We ran r2SCAN+rVV10 on Au(111) + 10.3 O/nm² (adsorbed on the bare surface) (0.87 nm² slab cell) (remark: a rebuilt layer, which a real surface needn't reach; from a provisional projection) and found that its initial (pre-modification) average ICOHP of the surviving Au–Au back bonds of a lifted surface Au that gains 2 O from the added atoms is -0.74 eV and its average ICOHP of the intact back bonds to Au after modification, for a lifted surface Au atom bonded to 2 added O is -0.32 eV.